Al6 Ni5 Pd1 (C2/m), -1.5% (010) biaxial strain by GGA-PBEsol → longest Ni bond length in the first coordination shell 2.527 Å, perpendicular strain ε⊥ along the (010) normal 2.252 %
Al8 Co3 Cu3 Ni2 (Pmm2) by GGA-PBEsol → longest Ni bond length in the first coordination shell 2.962 Å
Ge1 Ni2 Si1 (Pmc2_1), -1.2% (001) biaxial strain by GGA-PBEsol → longest Ni bond length in the first coordination shell 2.733 Å, perpendicular strain ε⊥ along the (001) normal 1.479 %
Fe2 Ni1 Pt1 (Cmmm) by GGA-PBE → longest Ni bond length in the first coordination shell 2.647 Å